Task: estimate the rev-vdW-DF2 result for Br substituting for Se (next to 2 Pt and 1 Se) in PtPdSe2S2 in P-1 (12.5% Br).
Answer: calculated energy gap between occupied and unoccupied states 0.000 eV

Q: What does DFT-r2SCAN give for a Si-on-P substitution in Zn2PBr in P3m1 (1-in-9 replacement)?
A: The calculated energy gap between occupied and unoccupied states is 0.000 eV and the calculated widest band gap in the vicinity of the Fermi level is 0.261 eV.

Task: estimate the DFT (LDA) result for a neutral vacancy on the Hg sublattice (site 3 of 3) in ordered Hg0.5Zn0.5S in P3m1 (36 atoms per supercell).
Answer: calculated energy gap between occupied and unoccupied states 0.000 eV

Q: What does r2SCAN+D3(BJ) give for an As-on-Te substitution (site 2 of 2) in ordered MoS0.5SeTe0.5 in P3m1 (1-in-6 replacement)?
A: The calculated energy gap between occupied and unoccupied states is 0.000 eV.

Task: estimate the DFT-PBEsol result for a Hg-on-B substitution in GaAlBAs3 in C2221 (1-in-4 replacement).
Answer: calculated energy gap between occupied and unoccupied states 0.000 eV

Task: estimate the DFT-PBEsol result for ordered In0.2Ga0.8As0.5Sb0.5 in P1.
Answer: calculated energy gap between occupied and unoccupied states 0.025 eV

Q: What does PBE+D3(BJ) give for a neutral Ge vacancy (site 3 of 4) in Sn3SiGe4 in P3m1 (32-atom cell)?
A: The calculated energy gap between occupied and unoccupied states is 0.000 eV.

Q: What does DFT-PBEsol give for a neutral As-on-Al antisite (next to 1 As and 3 Sb) in Al4As2SbP in R3m (32-atom cell)?
A: The calculated energy gap between occupied and unoccupied states is 0.000 eV.

Q: What does DFT-PBEsol give for a Pb-on-In substitution in chalcopyrite CuInSe2 (1-in-8 replacement)?
A: The calculated energy gap between occupied and unoccupied states is 0.000 eV.

Task: estimate the DFT (LDA) result for a Sb-on-Sn substitution (site 3 of 4) in ordered SnS0.5Se1.5 in P2/m (doped with 12.5% antimony).
Answer: calculated energy gap between occupied and unoccupied states 0.000 eV

Q: What does DFT-HSE06 give for a Hf-on-La substitution (site 1 of 3) in Cs3La3Si2I4 in Cc (1-in-6 replacement)?
A: The calculated energy gap between occupied and unoccupied states is 0.649 eV, the net spin magnetic moment per cell is 1 μB and the maximum local spin moment is 0.226 μB.

Task: estimate the DFT-r2SCAN result for a neutral vacancy on the S sublattice (site 8 of 8) in HfSn3S8 in Cm (24 atoms per supercell).
Answer: calculated energy gap between occupied and unoccupied states 0.000 eV

Task: estimate the DFT-r2SCAN result for a neutral vacancy on the P sublattice in chalcopyrite ZnSnP2 (32 atoms per supercell).
Answer: calculated energy gap between occupied and unoccupied states 0.000 eV

Task: estimate the DFT (LDA) result for an As-on-S substitution (site 1 of 3) in ordered ZrS1.5Se0.5 in P3m1 (doped with 16.7% arsenic).
Answer: calculated energy gap between occupied and unoccupied states 0.000 eV

Task: estimate the DFT-PBEsol result for ordered InAs0.75P0.25 in P-43m.
Answer: calculated energy gap between occupied and unoccupied states 0.000 eV

Q: What does PBE0 give for Cs2P3 in Fmmm?
A: The calculated energy gap between occupied and unoccupied states is 2.005 eV.

Task: estimate the DFT-PBEsol result for P substituting for S (site 1 of 4) in Pb6SnS7 in R-3m (4.76% P).
Answer: calculated energy gap between occupied and unoccupied states 0.000 eV

Q: What does BLYP give for Ni substituting for Co in CoSb3 in Im-3 (25% Ni)?
A: The calculated energy gap between occupied and unoccupied states is 0.000 eV.

Task: estimate the DFT-PBEsol result for a neutral vacancy on the Ge sublattice (site 4 of 7) in ordered Si0.125Ge0.875 in P3m1 (32 atoms per supercell).
Answer: calculated energy gap between occupied and unoccupied states 0.000 eV

Q: What does TPSS give for Cd2HgSeTe2 in P3m1?
A: The calculated energy gap between occupied and unoccupied states is 0.000 eV.

Task: estimate the r2SCAN0+D4 result for Ag substituting for Cd in MgCdZn2O4 in Amm2 (25% Ag).
Answer: calculated energy gap between occupied and unoccupied states 2.308 eV, net spin magnetic moment per cell 1 μB and maximum local spin moment 0.365 μB

Task: estimate the MS2 result for a neutral Ge vacancy (site 2 of 2) in 4H-Ge in P63/mmc (32-atom cell).
Answer: calculated energy gap between occupied and unoccupied states 0.000 eV

Task: estimate the PBEsol+D3(BJ) result for I substituting for Se (3-fold site) in BiSbSeTe2 in Cm (1 in 6).
Answer: calculated energy gap between occupied and unoccupied states 0.000 eV

Task: estimate the DFT-r2SCAN result for Si substituting for Al (next to 1 As and 3 Sb) in In5Al2As5Sb2 in R3m (16.7% Si).
Answer: calculated energy gap between occupied and unoccupied states 0.000 eV

Q: What does DFT-PBE give for a neutral vacancy on the Si sublattice (next to 3 Si and 1 Sn) in ordered Sn0.125Si0.875 in P-43m (32 atoms per supercell)?
A: The calculated energy gap between occupied and unoccupied states is 0.000 eV.

Task: estimate the DFT-r2SCAN result for Ga substituting for Si (site 3 of 4) in Ge2Si in P3m1 (25% Ga).
Answer: calculated energy gap between occupied and unoccupied states 0.000 eV

Q: What does DFT-r2SCAN give for Cl substituting for Se in Se in P3121 (under -0.8% of biaxial strain in the (0001) plane, 1 in 27)?
A: The calculated energy gap between occupied and unoccupied states is 0.000 eV.

Q: What does PBE+D3(BJ) give for a Bi-on-Se substitution (next to 1 Pt and 2 Sn) in SnPtS2Se2 in Pm (1-in-8 replacement)?
A: The calculated energy gap between occupied and unoccupied states is 0.000 eV.

Task: estimate the vdW-DF-C09 result for Ge4SSeTe2 in Pm (under -1.5% of biaxial strain in the (010) plane (on the ordered crystal's own axes)).
Answer: calculated energy gap between occupied and unoccupied states 0.124 eV

Q: What does r2SCAN+rVV10 give for a Ga-on-Si substitution (site 1 of 11) in SnSi11 in Cm (doped with 9.09% gallium)?
A: The calculated energy gap between occupied and unoccupied states is 0.000 eV.

Task: estimate the DFT-PBEsol result for an Al-on-Ga substitution in ordered In0.5Ga0.5As in P3m1 (1-in-9 replacement).
Answer: calculated energy gap between occupied and unoccupied states 0.000 eV

Task: estimate the rev-vdW-DF2 result for Si3Ge2Sn in P3m1.
Answer: calculated energy gap between occupied and unoccupied states 0.000 eV